According to HSE06 on r2SCAN geometries, an O atom (bonded to 2 In and 1 Zn; 3.31 Å from the defect) at an O vacancy (charge 0; the missing O was bonded to 3 In; nearest metals In at 1.8 Å, In at 2.3 Å, In at 2.3 Å, Ga at 3.6 Å and Zn at 3.6 Å) in reduced-density amorphous InGaZnO$_{4}$ (ρ = 5.53 g cm⁻³) (remark: such values missed their lab check; a learned potential made the glass) has a quadrupole coupling C_Q of ¹⁷O of 6.01 MHz.